Within PBE, the (110) surface of rock-salt MgSe in Fm-3m (5.8 Å film) is found to have a mean NN distance of 2.690 angstrom, a film thickness (nucleus to nucleus) of 3.941 angstrom and a smallest interatomic separation of 2.623 angstrom.

The (11-20) facet of CaBe₂As₂ in P-3m1 (5.8 Å film) was studied in r2SCAN, where its mean NN distance equals 2.366 angstrom, its film thickness (nucleus to nucleus) equals 4.044 angstrom and its smallest interatomic separation equals 2.183 angstrom.

The (001) facet of YNbO₄ in P2₁ (15.8 Å film) was studied in PBEsol, where its mean NN distance equals 2.010 angstrom, its film thickness (nucleus to nucleus) equals 14.84 angstrom and its smallest interatomic separation equals 1.917 angstrom.

Within PBEsol, the (100) surface of YSc2InN4 in I-4m2 (6.9 Å film) is found to have a mean NN distance of 2.215 angstrom, a film thickness (nucleus to nucleus) of 4.710 angstrom and a smallest interatomic separation of 2.154 angstrom.

Within PBE, the (100) surface of θ-Al2Cu in I4/mcm (12.2 Å film) is found to have a mean NN distance of 2.515 angstrom and a film thickness (nucleus to nucleus) of 10.69 angstrom.

The (100) facet of β-Ga₂O₃ in C2/m (11.9 Å film) was studied in PBEsol, where its mean NN distance equals 1.867 angstrom, its film thickness (nucleus to nucleus) equals 10.05 angstrom and its smallest interatomic separation equals 1.831 angstrom.

The (010) facet of MoPt2-type VNi₂ (7.0 Å film) was studied in PBEsol, where its mean NN distance equals 2.448 angstrom, its film thickness (nucleus to nucleus) equals 5.269 angstrom and its smallest interatomic separation equals 2.423 angstrom.

The (100) surface of GaAl2As3 in Imm2 (10.2 Å film) was studied in PBE, where its mean NN distance equals 2.469 angstrom, its film thickness (nucleus to nucleus) equals 8.612 angstrom and its smallest interatomic separation equals 2.444 angstrom.

The (110) facet of Li₂GeO₃ in Cmc2₁ (4.8 Å film) was studied in PBEsol, where its mean NN distance equals 1.772 angstrom, its film thickness (nucleus to nucleus) equals 4.829 angstrom and its smallest interatomic separation equals 1.694 angstrom.

The (111) facet of L12 MnNi₃ (4.0 Å film) was studied in PBEsol, where its mean NN distance equals 2.416 angstrom, its film thickness (nucleus to nucleus) equals 2.222 angstrom and its smallest interatomic separation equals 2.394 angstrom.

Within r2SCAN, the (110) facet of NaCl-type CaSe (10.4 Å film) is found to have a mean NN distance of 2.902 angstrom, a film thickness (nucleus to nucleus) of 8.461 angstrom and a smallest interatomic separation of 2.843 angstrom.

A sheet of InGa₂AlS₆ in Cm (2 layers) was studied in PBE+D3(BJ), where its mean NN distance equals 2.319 angstrom, its vertical height h between the lowest and highest atoms equals 13.95 angstrom and its average interlayer spacing equals 8.141 angstrom.